formula	case	method	remark	result
Pca2_1 HfO2 (001) slab in vacuum (6 cation layers)	polar axis c, 1×2 cell, with 2 × (OH⁻ added on the positive face and H⁺ added on the negative face), doped with 2 Al for Hf and 1 O vacancy per 52 Å² cell, dopants in the outermost cation layer at the polarization's negative face	r2SCAN on r2SCAN+rVV10 geometries	not checked against measurements	solution energy (taking up corundum and giving off monoclinic HfO2) -0.024 eV per Al
a free-standing (-111) film of 6 cation layers cut from monoclinic (P21/c) ZrO2	bare, doped with 1 Al for Zr and 1 interstitial H per 44 Å² cell, dopants in the outermost cation layer	r2SCAN on r2SCAN+rVV10 geometries	not checked against measurements	solution energy (taking up corundum and H2O and giving off monoclinic ZrO2) -0.105 eV per Al; change on doping in the vacuum-level step (face near the dopants minus far face) -0.21 eV